Simulation summary

DFT-HSE06 run on ZrSiO4 (#141), Y–La complex (Y_Zr–La_Zr), most stable geometry for each charge state (remark: the supercell may bias an open shell's anisotropy; not checked against measurements) finished: ε(0/-1) − E_VBM at ΔV/V = -1.5% (hydrostatic) = 0.451 eV, ε(0/-1) − E_VBM at ΔV/V = +1.5% (hydrostatic) = 0.488 eV, (0/-1) charge transition level above the VBM at -2% biaxial strain in the (001) plane = 0.529 eV, ε(0/-1) − E_VBM for the lowest-energy orientation under [100] uniaxial stress at -1% strain = 0.460 eV, ε(0/-1) − E_VBM for the lowest-energy orientation under [100] uniaxial stress at +1% strain = 0.454 eV